First-principles data

r²SCAN run on Ca4Ag2Ge [#166] finished: interband contribution to ε_2 at 3 eV = 4.9, interband contribution to ε_2 at 5 eV = 4.8
r2SCAN+rVV10 run on SrZrAs2 [R-3m] finished: interband contribution to ε_2 at 0.5 eV = 1.1, interband contribution to ε_2 at 0.75 eV = 1.1, interband contribution to ε_2 at 1 eV = 13, interband contribution to ε_2 at 1.25 eV = 23, interband contribution to ε_2 at 1.5 eV = 19, interband contribution to ε_2 at 2 eV = 14
r2SCAN+rVV10 run on LaPdBi [#194] finished: interband contribution to ε_2 at 3 eV = 15, interband contribution to ε_2 at 5 eV = 8.3
r²SCAN run on Pd2Cu2Zn7 [#44] finished: interband contribution to ε_2 at 3 eV = 10, interband contribution to ε_2 at 5 eV = 5.2
r²SCAN run on HfNbAl [#74] finished: interband contribution to ε_2 at 0.5 eV = 74, interband contribution to ε_2 at 0.75 eV = 52, interband contribution to ε_2 at 1 eV = 39, interband contribution to ε_2 at 1.25 eV = 31, interband contribution to ε_2 at 1.5 eV = 28, interband contribution to ε_2 at 2 eV = 23
r²SCAN run on Pt3Cd [Pm-3m] finished: interband contribution to ε_2 at 0.5 eV = 41, interband contribution to ε_2 at 0.75 eV = 49, interband contribution to ε_2 at 1 eV = 54, interband contribution to ε_2 at 1.25 eV = 31, interband contribution to ε_2 at 1.5 eV = 24, interband contribution to ε_2 at 2 eV = 21
r²SCAN run on ScRhAgIn [#216] finished: interband contribution to ε_2 at 3 eV = 11, interband contribution to ε_2 at 5 eV = 6.3
r²SCAN run on CaYAg2 [P4/mmm] finished: interband contribution to ε_2 at 3 eV = 4.9, interband contribution to ε_2 at 5 eV = 3.5
r²SCAN run on full-Heusler ScPd2Pb finished: interband contribution to ε_2 at 0.5 eV = 57, interband contribution to ε_2 at 0.75 eV = 34, interband contribution to ε_2 at 1 eV = 13, interband contribution to ε_2 at 1.25 eV = 13, interband contribution to ε_2 at 1.5 eV = 32, interband contribution to ε_2 at 2 eV = 9.7
r²SCAN run on ZrPd9Sn2 [#123] finished: interband contribution to ε_2 at 3 eV = 14, interband contribution to ε_2 at 5 eV = 7.0
r²SCAN run on ScNiRhZn [#216] finished: interband contribution to ε_2 at 0.5 eV = 71, interband contribution to ε_2 at 0.75 eV = 50, interband contribution to ε_2 at 1 eV = 44, interband contribution to ε_2 at 1.25 eV = 32, interband contribution to ε_2 at 1.5 eV = 21, interband contribution to ε_2 at 2 eV = 15
r²SCAN run on Pr2Zn6Ge3 [#189] finished: interband contribution to ε_2 at 3 eV = 22, interband contribution to ε_2 at 5 eV = 8.1
r²SCAN run on Ni5CuAl2 [#139] finished: interband contribution to ε_2 at 0.5 eV = 42, interband contribution to ε_2 at 0.75 eV = 42, interband contribution to ε_2 at 1 eV = 55, interband contribution to ε_2 at 1.25 eV = 52, interband contribution to ε_2 at 1.5 eV = 40, interband contribution to ε_2 at 2 eV = 23
r²SCAN run on LaPd3Pt2 [#191] finished: interband contribution to ε_2 at 3 eV = 12, interband contribution to ε_2 at 5 eV = 7.5
r²SCAN run on MoSi [#198] finished: interband contribution to ε_2 at 3 eV = 18, interband contribution to ε_2 at 5 eV = 9.7
r²SCAN run on YNi2RuGa4 [#166] finished: interband contribution to ε_2 at 3 eV = 12, interband contribution to ε_2 at 5 eV = 8.8
r²SCAN run on Ca2NiIr3As4 [#115] finished: interband contribution to ε_2 at 0.5 eV = 66, interband contribution to ε_2 at 0.75 eV = 51, interband contribution to ε_2 at 1 eV = 26, interband contribution to ε_2 at 1.25 eV = 29, interband contribution to ε_2 at 1.5 eV = 20, interband contribution to ε_2 at 2 eV = 10
r²SCAN run on Pd5AgAs [#123] finished: interband contribution to ε_2 at 0.5 eV = 53, interband contribution to ε_2 at 0.75 eV = 86, interband contribution to ε_2 at 1 eV = 61, interband contribution to ε_2 at 1.25 eV = 30, interband contribution to ε_2 at 1.5 eV = 20, interband contribution to ε_2 at 2 eV = 18
r²SCAN run on Ti2Si2AsSe [#99] finished: interband contribution to ε_2 at 0.5 eV = 36, interband contribution to ε_2 at 0.75 eV = 25, interband contribution to ε_2 at 1 eV = 18, interband contribution to ε_2 at 1.25 eV = 17, interband contribution to ε_2 at 1.5 eV = 16, interband contribution to ε_2 at 2 eV = 20
r²SCAN run on Mg8In2Ga [#12] finished: interband contribution to ε_2 at 3 eV = 4.9, interband contribution to ε_2 at 5 eV = 0.99
r²SCAN run on PbMgOsO6 [#149] finished: interband contribution to ε_2 at 0.5 eV = 5.9, interband contribution to ε_2 at 0.75 eV = 11, interband contribution to ε_2 at 1 eV = 16, interband contribution to ε_2 at 1.25 eV = 13, interband contribution to ε_2 at 1.5 eV = 9.7, interband contribution to ε_2 at 2 eV = 5.9
r²SCAN run on LaNiPdSn2 [#129] finished: interband contribution to ε_2 at 3 eV = 9.5, interband contribution to ε_2 at 5 eV = 7.4
r²SCAN run on Ca3Au7Ga4 [C2/m] finished: interband contribution to ε_2 at 3 eV = 8.4, interband contribution to ε_2 at 5 eV = 5.3
r²SCAN run on Rb2AcTa2O7 [#139] finished: interband contribution to ε_2 at 3 eV = 0.01, interband contribution to ε_2 at 5 eV = 0.34
r²SCAN run on SrPd5As2 [#71] finished: interband contribution to ε_2 at 3 eV = 9.3, interband contribution to ε_2 at 5 eV = 5.1
r2SCAN+rVV10 run on Sr3Cu2Sb4 [#12] finished: interband contribution to ε_2 at 0.5 eV = 26, interband contribution to ε_2 at 0.75 eV = 29, interband contribution to ε_2 at 1 eV = 32, interband contribution to ε_2 at 1.25 eV = 27, interband contribution to ε_2 at 1.5 eV = 18, interband contribution to ε_2 at 2 eV = 14
r²SCAN run on TiTa6Mo2 [#12] finished: interband contribution to ε_2 at 0.5 eV = 108, interband contribution to ε_2 at 0.75 eV = 55, interband contribution to ε_2 at 1 eV = 36, interband contribution to ε_2 at 1.25 eV = 29, interband contribution to ε_2 at 1.5 eV = 24, interband contribution to ε_2 at 2 eV = 17
r²SCAN run on NdRe2 [P63/mmc] finished: interband contribution to ε_2 at 3 eV = 19, interband contribution to ε_2 at 5 eV = 11
r²SCAN run on SrAg2SnGe [#107] finished: interband contribution to ε_2 at 3 eV = 12, interband contribution to ε_2 at 5 eV = 6.5
r²SCAN run on V3SiC2 [#194] finished: interband contribution to ε_2 at 0.5 eV = 88, interband contribution to ε_2 at 0.75 eV = 47, interband contribution to ε_2 at 1 eV = 29, interband contribution to ε_2 at 1.25 eV = 25, interband contribution to ε_2 at 1.5 eV = 18, interband contribution to ε_2 at 2 eV = 13
r²SCAN run on Cu6AlSi [P4/mmm] finished: interband contribution to ε_2 at 0.5 eV = 63, interband contribution to ε_2 at 0.75 eV = 29, interband contribution to ε_2 at 1 eV = 18, interband contribution to ε_2 at 1.25 eV = 12, interband contribution to ε_2 at 1.5 eV = 9.8, interband contribution to ε_2 at 2 eV = 9.5
r²SCAN run on LaMnCuC [#129] finished: interband contribution to ε_2 at 3 eV = 12, interband contribution to ε_2 at 5 eV = 8.6